Calculated properties

## ZnAgAuHf (#216)
HSE results
DOS near EF (about ±0.2 eV): 0.286 states/eV per atom
mean Fermi velocity ⟨vF⟩: 7.468 10⁵ m/s
Hill-averaged shear modulus GH: 29.37 GPa
isotropic Young's modulus in the Voigt–Reuss–Hill (VRH) scheme: 82.07 GPa
elastic tensor component C11: 144.9 GPa
elastic tensor component C12: 126.9 GPa

## PdTiGe (#189)
MS-PBEl results
DOS near EF (about ±0.2 eV): 0.527 states/eV per atom

## Zr₄Ti₂B₃C (#5)
GGA-PBEsol results
DOS near EF (about ±0.2 eV): 0.590 states/eV per atom
Hill-averaged shear modulus GH: 73.98 GPa
isotropic Young's modulus in the Voigt–Reuss–Hill (VRH) scheme: 189.7 GPa
ν_VRH: 0.282
polycrystalline P-wave velocity: 6.603 km/s
polycrystalline transverse sound velocity: 3.636 km/s

## ordered W₀.₄Mo₀.₆ (#139)
LDA results
DOS near EF (about ±0.2 eV): 0.565 states/eV per atom

## ZrVSn (I4/mmm)
r²SCAN results
DOS near EF (about ±0.2 eV): 0.587 states/eV per atom

## InAu (#194)
TM results
DOS near EF (about ±0.2 eV): 0.419 states/eV per atom
mean Fermi velocity ⟨vF⟩: 10.21 10⁵ m/s

## SnAg₄Pd (#12)
LDA results
DOS near EF (about ±0.2 eV): 0.319 states/eV per atom

## ZrAuGe2 (P4/nmm)
OFR2 results
DOS near EF (about ±0.2 eV): 0.412 states/eV per atom

## Au₂Mg₂Ca (#139)
MS0 results
DOS near EF (about ±0.2 eV): 0.406 states/eV per atom

## Nb₄V (#12)
r²SCAN results
DOS near EF (about ±0.2 eV): 1.485 states/eV per atom

## SnPb₂SrO (#123), on the lattice of Ba2SrSnO
LDA results
remark: doubtful
DOS near EF (about ±0.2 eV): 0.265 states/eV per atom

## NiMnTaTi (#216), on the lattice of TiTaMnIr
AM05 results
DOS near EF (about ±0.2 eV): 1.139 states/eV per atom
mean Fermi velocity ⟨vF⟩: 2.741 10⁵ m/s
maximum site-projected spin moment: 0.000 μB